First-principles data

[harmonic transition-state theory on RPBE//rev-vdW-DF2] breakdown of RhCl(PF3)2 already adsorbed on rhodium (211) into RhCl(PF3)* and PF3* (remark: a bond is so stretched that an adsorbate may be little more than its pieces; it probably has a faster way to split; no saddle, as the path falls straight to the products): log10 of the forward rate constant in s⁻¹ at 200 °C = 10.4, log10 of the forward rate constant in s⁻¹ at 300 °C = 10.8, log10 of the forward rate constant in s⁻¹ at 400 °C = 11.1
[harmonic transition-state theory on rev-vdW-DF2] reaction Ru(dmpd)2* + O* → Ru(CH3C(CH)CHC(CH2)CH3)(dmpd)* + OH* on Ru(0001) precovered with 7.5 O per nm², 1.59 nm² cell, dmpd: 2,4-dimethylpentadienyl (remark: this method missed its lab check on clean surfaces' barriers; may be too fast, as any rise to the separated fragments isn't counted): common logarithm of the rate constant of the forward reaction in s⁻¹ per site, at 200 °C and unit coverages = 3.8, common logarithm of the rate constant of the forward reaction in s⁻¹ per site, at 300 °C and unit coverages = 5.4, common logarithm of the rate constant of the forward reaction in s⁻¹ per site, at 400 °C and unit coverages = 6.6